Simulation summary

We ran PBEsol on r2SCAN geometries on slip by 1/2[1$\bar{1}$0] on the (111) plane in scandium trialuminide (Al$_{3}$Sc) (Pm$\bar{3}$m) (between atomic planes 2.38 Å apart, under 2% compressive biaxial strain in the plane) (remark: not checked against measurements) and found that its unstable stacking fault energy γ$_{usf}$ with in-plane relaxation also allowed is 697 mJ/m².
We ran B2GP-PLYP-D3(BJ)//ωB97X-D3(BJ) on the ion-pair process e⁻ + NbF$_{5}$(C$_{2}$H$_{4}$) → [NbF$_{5}$]⁻ + [C$_{2}$H$_{4}$]⁺ + e⁻ (gas phase) (remark: not checked against measurements) and found that its thermodynamic energy threshold E$_{thr}$ at 0 K is 8.80 eV.
We ran r2SCAN+rVV10 on a free-standing (111) film of 5 cation layers cut from monoclinic (P21/c) HfO2 (with 4 × (O replaced by NH) on each face per 49 Å² cell) (remark: not checked against measurements) and found that its cation Bader charge averaged over cation layer 1 on both sides (layer 1 = outermost) is 2.54 e, its cation Bader charge averaged over cation layer 2 on both sides (layer 1 = outermost) is 2.64 e and its cation Bader charge averaged over cation layer 3 on both sides (layer 1 = outermost) is 2.65 e.
When a surface W atom (bonded to 10 W, and to N of the adsorbate; level with the adsorbate-free surface's top heavy atom; one of 2 alike) beside reacted NH2 (split into NH (on W) and H (on W)) on uncovered (110) face of tungsten (coverage 0.88 per nm²) is calculated with PBEsol ΔSCF on r2SCAN+rVV10 geometries (remark: its lab check passed, but had no case like this; other products may be lower), the binding energy of the W 4f7/2 photoemission line (zero at the Fermi level, calibrated using one measured line) is 31.23 eV and the XPS chemical shift of W 4f7/2 from the substrate component is -0.16 eV.
We ran r2SCAN-D4//ωB97X-D3(BJ) on I atom loss from gaseous IrOI to form IrO (remark: not checked against measurements; a ground state's spin is unsure) and found that its energy required to break the bond at T = 0 K is 3.10 eV.
We ran r2SCAN ΔSCF on an O atom (bonded to 3 Ti at 2.21 to 2.28 Å and 2 Zr at 2.23 to 2.24 Å; 2.5 Å from the defect's centre; 1.4 Å outside the electrode's outer plane that the polarization points away from) at an O vacancy (3.8 Å into the orthorhombic Hf0.5Zr0.5O2 from the electrode's outer plane that the polarization points away from) in a stack of orthorhombic Hf$_{0.5}$Zr$_{0.5}$O$_{2}$ capacitor with TiN(111) electrodes and an excess of 5.6 oxygen atoms per nm² (remark: atoms' shifts narrowly missed their lab check; one small model of the interface; the oxide has a head-to-head domain wall; the oxide's binding energies are probably too high) and found that its oxygen 1s photoelectron binding energy E$_{b}$ below the Fermi level, calibrated to one experimental reference line is 531.65 eV.
We ran scalar-relativistic Hartree-Fock on a free pair of neutral chlorine and rubidium atoms (lowest electronic state found, relative to the separate atoms) (remark: not checked against measurements) and found that its interaction energy at a separation of 1.1 Å is 90.49 eV, its interaction energy at a separation of 1.2 Å is 61.92 eV, its interaction energy at a separation of 1.3 Å is 43.36 eV, its interaction energy at a separation of 1.4 Å is 31.07 eV, its interaction energy at a separation of 1.5 Å is 22.48 eV and its interaction energy at a separation of 1.6 Å is 16.41 eV.
We ran r2SCAN+rVV10 on phenylphosphonic acid adsorbed on methylated amorphous SiO$_{2}$ as a model for SiOCH, with 2.8 Si–CH$_{3}$ nm⁻² and 1.4 OH nm⁻² (1.45 nm² cell) (remark: one patch of a glass that a learned potential made; the slab may have a lower form) and found that its difference in cell dipole moment, after minus before adsorption (positive if its positive end points outward) is -0.08 e Å, its ZPE correction to the adsorption energy is 0.06 eV and its harmonic adsorption entropy at 250 °C and 1 bar is -215 J/(mol K).
When As on Ga's site at the As core of the 30° Shockley partial in GaAs (F-43m) (Burgers vector 1/6⟨112⟩, line along ⟨110⟩, glide plane (111), core structure: glide set, with its core atoms paired along the line, one defect per 16.0 Å of line) is calculated with HSE06 on r2SCAN geometries (remark: not checked against measurements), the stable q (core site, E$_{F}$ − E$_{V}$ = E$_{g}$/2) is 0.00 e, the lowest-formation-energy charge state in the bulk crystal, E$_{F}$ at midgap is 1 e, the core-site defect level (+2/0) above bulk E$_{v}$ is 0.17 eV, the core-site defect level (0/-2) above bulk E$_{v}$ is 0.83 eV, the (+2/+1) transition level above the bulk valence band maximum for the defect in bulk material is 0.50 eV and the (+1/0) transition level above the bulk valence band maximum for the defect in bulk material is 0.86 eV.
We ran r2SCAN+rVV10//rev-vdW-DF2 on the decomposition of surface-bound CCCHO to surface-bound CHCC and oxygen adatom on Cu(111) (remark: not checked against measurements) and found that its reaction energy for separately adsorbed reactants and products is 0.45 eV.
We ran r2SCAN+rVV10//rev-vdW-DF2 on *AlH(CH$_{3}$)$_{2}$ + *IrF$_{6}$ → *AlH(CH$_{3}$)$_{2}$F + *IrF$_{5}$ on the mixed Al/Ir-terminated IrAl(110) surface (remark: this method puts whole depositions too far uphill; a bond is so stretched that an adsorbate may be little more than its pieces; the surface itself rearranges) and found that its reaction energy for separately adsorbed reactants and products is -3.11 eV.
We ran harmonic transition-state theory on rev-vdW-DF2 on the O*-assisted conversion of Rh(acac)2* to Rh(CH$_{3}$C(O)CHC(CH$_{2}$)O)(acac)* + OH* on Rh(111) (acac: acetylacetonate) (remark: this method missed its lab check on barriers) and found that its log10 of the forward rate constant in s⁻¹ at 200 °C, per site at unit coverages is 3.7, its log10 of the forward rate constant in s⁻¹ at 300 °C, per site at unit coverages is 5.3, its log10 of the forward rate constant in s⁻¹ at 400 °C, per site at unit coverages is 6.5 and its log10 of the reverse rate constant in s⁻¹ at 300 °C, per site at unit coverages is 3.7.
When Sn on Si's site in diamond cubic Si (Fd-3m) (neutral) is calculated with HSE06 (partly with r2SCAN force constants) + T-matrix and Boltzmann transport (remark: the same calculation in r2SCAN missed its lab check), the threshold defect concentration (10% decrease in lattice thermal conductivity κ$_{lat}$, 300 K) is 3.1e+18 cm⁻³ and the threshold defect concentration (50% decrease in lattice thermal conductivity κ$_{lat}$, 300 K) is 7.6e+19 cm⁻³.
When diffusion of the Si self-interstitial along the metastable form of the coincidence interface of Si-terminated NiSi2(111) with N-terminated TiN(111) (matched at 7:12 surface cells, rotated by 10.9°, TiN strained by -2.8% and -2.8%) is calculated with r2SCAN (remark: this method missed its lab check; an idealized interface; the defect's lowest form includes an antisite, and might come apart; the clean interface may be only metastable), the segregation energy relative to the same defect in bulk NiSi$_{2}$ (negative = favourable) is -4.16 eV.
We ran r2SCAN+rVV10 on one Mo atom on free-standing monolayer 1H-MoSe2 with one Se vacancy in the upper face (where it lands from above, in a periodic sheet of 80 atoms) and found that its E$_{HOMO}$ vs. vacuum level on the side with the atom is -5.01 eV and its ε$_{LUMO}$ relative to E$_{vac}$ on the atom's side is -4.40 eV.
We ran r2SCAN+rVV10 on the reaction Si-N + H2O → Si-OH + H-N of one molecule with one Si-N bond in amorphous Si$_{44}$N$_{62}$H$_{26}$ (a model of SiN:H at 20 at.% H concentration) (lowest found in a search over such bonds) (remark: barely checked against measurements; the glass is a bond-switching model; probably about 0.2 eV too low, to judge by coupled cluster on molecules; includes a lasting rearrangement of the glass) and found that its saddle-point energy (isolated molecule + pristine glass taken as zero) is -0.08 eV.
We ran r2SCAN on r2SCAN+rVV10 geometries on a surface Mo atom (bonded to H and 10 Mo; level with the adsorbate-free surface's top heavy atom; one of 2 alike) beside reacted B2H6 (split into B2H5 (on Mo) and H (on Mo)) on bare Mo(110) (coverage 0.89 per nm²) (remark: other products may be lower) and found that its ground-state partial charge on Mo from Bader analysis is 0.12 e, its final-state partial charge on Mo from Bader analysis, including the charge of the core hole is -0.32 e and its CLS_max − CLS_min for Mo 3d5/2 over like atoms (initial state) is 0.07 eV.
When an O atom (bonded to 1 In and 3 Zn at 1.89 to 2.29 Å) in InGaZnO$_{4}$ in the amorphous phase (defect-free, quenched sample 3) is calculated with r2SCAN with semicore states (remark: such values missed their lab check; a learned potential made the glass), the ¹⁷O quadrupolar coupling constant C_Q is 1.42 MHz.
We ran PBEsol on La$_{3}$GaBr$_{3}$ (Pm$\bar{3}$m) (r2SCAN structure) (remark: without dispersion, so weakly bound layers or chains may lie too far apart) and found that its ρ₀λ product (constant mean free path approximation) is 48.1 ×10⁻¹⁶ Ω m².
We ran r2SCAN-D4//ωB97X-D3(BJ) on the gas-phase ion-pair formation e⁻ + nPrNH2 → C2H5⁻ + CH2NH2⁺ + e⁻ (parent molecule: propylamine) (remark: not checked against measurements) and found that its thermodynamic energy threshold E$_{thr}$ at 0 K is 9.93 eV.
When the C-Cl pair (C$_\text{O}$–Cl$_\text{O}$) in monoclinic zirconium oxide (P2$_{1}$/c) (charge +3, at a 3-fold site of O, C1 symmetry, local vibrational mode: the only one, mainly a stretch of O-C) is calculated with r2SCAN (remark: its lab check passed, but had no case like this), the mode frequency (harmonic) is 887 cm-1, the harmonic frequency with ¹³C substituted for ¹²C at the defect C atom is 865 cm-1 and the harmonic wavenumber after ¹⁶O → ¹⁸O isotopic substitution of one oxygen atom 1.44 Å from the defect's carbon is 874 cm-1.
We ran HSE06 on Pd diffusing interstitially in hafnium zirconate (HfZrO$_{4}$) (Pc) (an ordered alloy, path: the lowest for long-range travel along one line, charge +2) (remark: not checked against measurements) and found that its migration barrier is 2.10 eV.
We ran ωB97M-V/SMD//B3LYP-D4 on the second intermediate in the aqueous cleavage of the Si-O bond of Si(OSiH3)(OH)2-OSiH3 (a cluster model of SiO2) by water (helped by HF) (3 further explicit waters, etchant at 1 mol/L, associative path; at this point: adduct) and found that its Si-O Wiberg bond order (bond to the leaving group) is 0.68, its IAO charge on the central Si atom is 1.88 e and its intrinsic atomic orbital (IAO) charge of the departing oxygen is -1.01 e.
We ran scalar-relativistic CCSD(T) on an isolated pair of neutral In and I atoms (lowest electronic state found, relative to the separate atoms) (remark: not checked against measurements) and found that its interaction energy at a separation of 1.4 Å is 54.48 eV, its interaction energy at a separation of 1.5 Å is 36.26 eV, its interaction energy at a separation of 1.6 Å is 23.91 eV, its interaction energy at a separation of 1.8 Å is 9.383 eV, its interaction energy at a separation of 2 Å is 2.229 eV and its interaction energy at a separation of 2.2 Å is -1.248 eV.
We ran r2SCAN on cleavage on the (01-12) plane of Bi (R-3m) (A7 structure, cut between atomic planes 3.07 Å apart) and found that its energy per unit area to pull the two half-crystals rigidly apart by 1.05 Å is 0.560 J/m2, its energy per unit area to pull the two half-crystals rigidly apart by 1.4 Å is 0.705 J/m2, its energy per unit area to pull the two half-crystals rigidly apart by 1.9 Å is 0.827 J/m2, its energy per unit area to pull the two half-crystals rigidly apart by 2.6 Å is 0.900 J/m2, its energy per unit area to pull the two half-crystals rigidly apart by 3.6 Å is 0.928 J/m2 and its energy per unit area to pull the two halves far apart without relaxation is 0.935 J/m2.
We ran scalar-relativistic ωB97M-V on a free pair of neutral fluorine and magnesium atoms (lowest electronic state found, relative to the separate atoms) (remark: not checked against measurements) and found that its interaction energy at a separation of 0.9 Å is 46.19 eV, its interaction energy at a separation of 1 Å is 26.52 eV, its interaction energy at a separation of 1.1 Å is 13.53 eV, its interaction energy at a separation of 1.2 Å is 5.611 eV, its interaction energy at a separation of 1.3 Å is 0.917 eV and its interaction energy at a separation of 1.4 Å is -1.791 eV.
When wz-AlN:Mg,Si with 16.7% Mg and 16.7% Si as percentages of all cation sites ((0001) film at -2% biaxial strain, one quasi-random Al32Mg8Si8N48 cell) is calculated with PBEsol (remark: not checked against measurements), the a-axis length is 3.063 Å and the unit-cell edge c is 5.056 Å.
When the decomposition of surface-bound Co(CO)$_{2}$(NO) to surface-bound Co(CO)$_{2}$ and NO on silicon-terminated CoSi$_{2}$(111) is calculated with harmonic transition-state theory on RPBE//rev-vdW-DF2 (remark: only an estimate, as no saddle converged; a reactant or product has no intact minimum), the log10 of the reverse rate constant in s⁻¹ at 300 °C, per site at unit coverages is 4.4.
When a Cl atom (in HCl, which has no bond to the surface; bonded to H) of reacted PCl3 (split into Cl2P (on O) and HCl (with H from the slab, with no bond to the surface)) on non-crystalline Al$_{2}$O$_{3}$ carrying 7.2 OH per nm² of surface (coverage 0.90 per nm²) is calculated with PBEsol ΔSCF on r2SCAN+rVV10 geometries (remark: its lab check passed, but had no case like this; one small patch, and a learned potential made the glass; the surface is metastable, as it has a lower form; other products may be lower), the Cl 2p3/2 BE (vs. E$_{vac}$ of the adsorbate-free surface, one-point calibration to experiment) is 205.93 eV.
When the oxidative addition reaction Pt(PF$_{3}$)$_{3}$ + HCl → PtHCl(PF$_{3}$)$_{3}$ in the gas phase is calculated with ωB97X-D3(BJ), the Hirshfeld partial charge on the Pt atom of the first reactant is -0.03 e, the length of the reacting Cl–H bond in the second reactant is 1.28 Å, the Mayer bond order (MBO) of the reactive Cl–H bond in the second reactant is 0.99 and the charge on the chlorine centre in the second reactant by Hirshfeld partitioning is -0.13 e.
When interstitial H near the interface of amorphous HfO2 on amorphous SiO2 (2.3 Å into the amorphous SiO2 from interface 2, bonded to 1 O at charge +1, bonded to 1 Si at charge -1) is calculated with HISS (remark: one site in one model; a metastable level in HSE06; includes a wider rearrangement of the stack; the H stays a proton, with its electrons on the stack's own atoms; its depth differs with its charge; the same calculation in HSE06 missed its lab check), the +1/0 trap level above the valence band edge of amorphous HfO$_{2}$ is 5.71 eV.
We ran LAK on r2SCAN geometries on a Zn atom (neighbours O at 1.90, 1.92 and 1.94 Å; nearest metal Ga at 2.69 Å; 5.12 Å from the defect) at an O vacancy holding one H (charge 0; as H on metal; the missing O was bonded to 3 In and 1 Ga; nearest metals In at 2.2 Å, Ga at 2.5 Å, In at 2.7 Å, In at 2.9 Å and Zn at 3.4 Å) in amorphous multicomponent oxide with In, Ga and Zn cations in a mole ratio of 5:1:6 (remark: a learned potential made the glass; it may ionize in a larger cell; this form is never the stable one in HSE06) and found that its s-like net spin within the atom's PAW radius is 0.032 electrons, its α minus β p-electron population in the atom's PAW sphere is 0.051 electrons and its on-site d spin population (PAW sphere) is 0.017 electrons.